Calculated properties

When TiRh2In [Fm-3m] is calculated with PBEsol, the atomic volume is 15 Å³/atom.
We ran PBEsol on rock-salt CaTe [Fm-3m] and found that its highest Γ-point phonon frequency of the simulation cell is 172.3 cm-1, its VRH Poisson's ratio is 0.241, its polycrystalline P-wave velocity is 4.087 km/s, its transverse wave speed cT in a polycrystalline solid is 2.386 km/s and its Debye temperature derived from elastic moduli is 250.1 K.